Calculated properties

At the HSE06+D3(BJ) level, Ga₃S₂SeTe₃Tl₃ (No. 1) shows a calculated direct band gap of 0.976 eV.
At the HSE06 level, TaPtAl (Imma) (remark: without LO-TO splitting) shows a highest optical phonon frequency at Γ of 518 cm⁻¹.
According to r2SCAN, CsKCd2SPo2 (Cm) (remark: without LO-TO splitting) has a highest optical phonon frequency at Γ of 310 cm⁻¹.
According to r²SCAN+D3(BJ), AsSBr (P21/m) has a mean atomic volume of 25.5 Å³ per atom.
At the PET-OMAD-S (machine-learned potential) level, Sc2CuAl (Amm2) shows a min. optical phonon freq. at Γ (imag. as negative) of 128.0 cm⁻¹.
According to r2SCAN, AlAs₄GaMgSn (No. 82) (under 2 GPa pressure) has a mean atomic volume of 24.4 Å³ per atom.
At the TASK level, As₇B₄Ga₃ (No. 160) shows an electron band mass of 0.22 mₑ.
According to vdW-DF3-opt2, Cd2HgZnSe4 (R3m) has a calculated energy band gap of 0.00 eV.
At the r2SCAN level, Sn2Si2Ge (R3m) (-2.4% uniaxial strain along [0001]) shows a min. optical phonon freq. at Γ (imag. as negative) of 37.53 cm⁻¹.
At the LDA level, NbRuVW (No. 216) (in the VWMoRu lattice) (remark: doubtful) shows an average electron speed at the Fermi level of 3.038 10⁵ m/s.
At the r2SCAN level, Cu5NiSn2 (I4/mmm) (remark: doubtful) shows a ΔH_mix relative to Ni₃Sn (Pm-3m) and Cu₃Sn (Pm-3m) of -1.885 meV atom⁻¹.
At the TM level, HfIr₉Ti₂ (No. 164) shows a density of states N(E) averaged over approximately EF ± 0.4 eV of 0.694 states/eV per atom and a ΔH_mix relative to TiIr₃ (Pm-3m) and HfIr₃ (Pm-3m) of 9.399 meV atom⁻¹.